Calculated properties

We ran DFT (r2SCAN) on monoclinic Ag3 Au1 Sn2 Te8 Ti2 (C2) and found that its mean atomic volume is 33.3 Å^3/atom.
We ran r2SCAN+rVV10+SOC on C substituting for P in Hg2GeSiP4 (I-4) (1 in 20) (remark: doubtful: it includes the strain energy of another functional's geometry) and found that its ΔE_sub is 2.56 eV.
Experiment gives YN (Fm-3m) a band gap of 1.5 eV. When rock-salt YN (Fm-3m) is calculated with LC-ωPBE, the theoretical electronic band gap is 5.80 eV.
When a (10-10) film of Y3Sb2Te (about 11 Å thick ({211} on the underlying cubic axes), with Sc for the outermost Y) is calculated with DFT (PBEsol), the average nearest-neighbor distance ⟨dNN⟩ is 2.905 Å, the thickness t measured between outermost atomic centres is 10.03 Å and the distance from a substituent to the closest unsubstituted atom of the slab is 2.713 Å.
When the (100) surface of Rb2PBr5 (I4mm) (19.3 Å film) is calculated with WC, the ionization energy is 5.63 eV.
When monoclinic strontium titanium oxide (SrTi₃O₇) (P2₁/m) is calculated with DFT (PBEsol), the mean atomic volume is 12.1 Å^3/atom.
When an orthorhombic V-Rh compound VRh₅(010) slab (Cmmm) (t_film = 16.9 Å) is calculated with SevenNet-l3i5 (machine-learned potential), the surface energy per unit area is 1.76 J/m².
When an Al substitutional on Cu (Al(Cu)) in tetragonal spinel GeCu₂O₄ (1/8 substitution) is calculated with hybrid DFT (HSE06) (remark: doubtful), the total spin moment ms of the cell is 0.500 Bohr magnetons and the largest atomic spin magnetic moment is 0.772 Bohr magnetons.
When a neutral V vacancy in V2Ru3 (I4/mmm) (25-atom cell, V-rich) is calculated with DFT (PBEsol), the defect formation enthalpy ΔHf is 2.01 eV.
We ran DFT (r2SCAN) on rhombohedral Ba-Pd-Ag compound BaPdAg₂ (R3̄m) and found that its mean atomic volume is 26.0 Å^3/atom.
When a hexagonal V-Sn compound VSn₂(0001) slab (P6₂22) (t_film = 9.7 Å) is calculated with DFT (PBEsol) (remark: doubtful), the surface energy per unit area is 1.03 J/m².
We ran DFT (r2SCAN) on a Pb substitutional on Cu (Pb(Cu)) in monoclinic yttrium copper tungsten oxide (YCuW₂O₈) (P2/c) (1/4 substitution) and found that its ΔE_sub is 0.35 eV.
We ran HISS on a tetragonal Hg1 Na1 P1 S4(100) slab (I4̄) (t_film = 9.5 Å) (remark: doubtful: the cells may differ in a second way, such as a distortion that only some of them made, so their differences needn't come from the stated change) and found that its ionization energy is 6.82 eV.
When F substituting for O (6-fold site) in BaTi2Nb2O6 (Cmmm) (1 in 18) is calculated with SOGGA11, the theoretical highest occupied to lowest unoccupied eigenvalue gap is 0.000 eV.
When a Pd substitutional on Nb (Pd(Nb)) in hexagonal NbB₂ (1/8 substitution) is calculated with PET-MAD-S 1.6 (machine-learned potential), the ΔE_sub is 2.83 eV.
We ran hybrid DFT (HSE06) on a triclinic Fr1 Ga1 S1 Se1(100) slab (P1̄) (t_film = 11.1 Å) and found that its average nearest-neighbor distance ⟨dNN⟩ is 2.639 Å, its slab thickness d between the centres of the outermost atoms is 10.31 Å and its closest atom–atom distance is 2.224 Å.
When the (100) surface of Mg4MnSTe4 (I-4) (19.7 Å film) is calculated with hybrid DFT (HSE06), the largest atomic spin magnetic moment is 4.543 Bohr magnetons.
We ran DFT (PBEsol) on a neutral Co vacancy (next to 1 Pd and 6 Te) in Co2PdNiTe6 (R3) (30-atom cell, from the pure elements) and found that its defect formation enthalpy ΔHf is 0.21 eV.
When tetragonal rubidium magnesium bismuth arsenide (Rb₄Mg₄BiAs₃) (I4mm) is calculated with PET-OMat-S (machine-learned potential), the bulk elastic modulus is 20 GPa.
We ran DFT (PBEsol) on the (100) surface of Ni2CuAl (I4/mmm) (3.7 Å film) and found that its surface energy per unit area is 2.27 J/m².
We ran HSE03 on Li2BaAs2 (I4/mmm) and found that its theoretical smallest direct gap is 0.914 eV.
When an orthorhombic La2 S1 Te2(100) slab (Cmc2₁) (t_film = 9.0 Å) is calculated with N12-SX, the electron affinity is 2.81 eV.
When a Ge substitutional on B (Ge(B)) in cubic B1 In3 N4 (P4̄3m) (1/8 substitution) is calculated with hybrid DFT (HSE06), the theoretical widest gap in the density of states around EF is 0.638 eV and the theoretical highest occupied to lowest unoccupied eigenvalue gap is 0.000 eV.
When trigonal rhodium germanide (Rh₃Ge₂) (P3̄m1) is calculated with r2SCAN+SOC (remark: doubtful), the D(E) averaged from about 0.4 eV below to about 0.4 eV above EF is 0.301 states/eV per atom.
When Na substituting for Mg in MgGa4O7 (C2/c) (1 in 4) is calculated with r2SCAN+D3(BJ)-ATM, the total spin moment ms of the cell is 1 Bohr magnetons and the largest atomic spin magnetic moment is 0.266 Bohr magnetons.
We ran Stillinger-Weber (force field) on tetragonal cadmium zinc telluride (Cd₄ZnTe₅) (I4̄) and found that its mean atomic volume is 32.8 Å^3/atom.
We ran SevenNet-l3i5 (machine-learned potential) on neutral Ge on the Te site (Ge(Te)) (next to 2 Ag, 1 Ge and 3 Sn) in triclinic Ag2 Ge1 Sn3 Te6 (P1̄) (vs. pure elements, 36 atoms/cell) and found that its defect formation enthalpy ΔHf is 0.98 eV.
When tetragonal Y-Sc-Sn compound YScSn (P4/nmm) is calculated with BEEF-vdW, the theoretical electronic band gap is 0.00 eV.
When tetragonal Fe-Co-Pd compound Fe₄Co₃Pd (I4₁/amd) is calculated with DFT (PBEsol), the unit-cell parameter a is 5.748 Å, the c-axis lattice parameter is 11.25 Å, the mass per unit volume is 9.054 g/cm³, the average nearest-neighbor distance ⟨dNN⟩ is 2.435 Å and the closest atom–atom distance is 2.408 Å.
When the (110) surface of K2LiGaAs2 (Cmce) (4.8 Å film) is calculated with DFT (PBEsol), the surface energy per unit area is 0.45 J/m².
We ran PET-MAD-S 1.6 (machine-learned potential) on trigonal scandium hafnium tin carbide (Sc₃HfSn₂C₂) (P3m1) and found that its bulk elastic modulus is 94 GPa.
We ran DFT (r2SCAN) on a rhombohedral Ag-Cu compound Ag₅Cu₃(112̄0) slab (R3m) (t_film = 5.6 Å) and found that its surface energy per unit area is 1.16 J/m².